Zr3AlN (zirconium aluminum nitride) (space group No. 63) | PET-OMAD-S (machine-learned potential) | atomic volume 17.1 A^3/atom
Ba3Au3Ag2 intermetallic (space group No. 63) | PBEsol | formation energy -0.53 eV/atom
BaCaZnSe3 (space group Cmcm), Sr substituting for Ba, 1 in 6 | vdW-DF-C09 | calculated width of the largest electronic gap close to EF 2.111 eV | calculated HOMO-LUMO gap 2.111 eV
Sc2SbSe (space group No. 166) | PBEsol | formation energy -1.33 eV/atom
Al5P3As2 (space group C2), (100) surface, 13.2 Å film | LDA (remark: doubtful: it includes the strain energy of another functional's geometry) | surface energy per unit area 1.56 J/m2
MnAg3S4 (manganese silver sulfide) (space group No. 121), (100) slab, 14.0-Å-thick slab | HSE06 | N(E) within ~0.2 eV of EF 0.231 states/eV per atom | spin polarization near EF 98.39 % | largest local spin magnetic moment μ_spin 3.331 Bohr magnetons
CoPt3Ni3 (space group Imm2), (010) surface, 9.0 Å film | LDA | workfunction 5.32 eV
BaHAt (space group No. 129), neutral Ba self-interstitial (Ba(i)), 24-atom supercell, referenced to the pure elements | r²SCAN+rVV10 (remark: doubtful: it includes the strain energy of another functional's geometry) | energy of formation 4.15 eV
BaAs3 (barium arsenide) (space group No. 14), (100) slab, 12.9-Å-thick slab | PBEsol | ionization energy 3.73 eV
Hf2ZrTiS8 (space group Pm), sheet, 2 layers | rev-vdW-DF2 | cleaving energy 0.35 J/m2
Ca2SnTe3 (calcium tin telluride) (space group No. 71), (010) slab, 9.5-Å-thick slab | PBEsol | electron affinity χ 3.38 eV
GeAl2O4 (space group No. 40), neutral O vacancy defect (VO) (site 3 of 3), 42-atom supercell, referenced to the pure elements | HSE06 | energy of formation 6.11 eV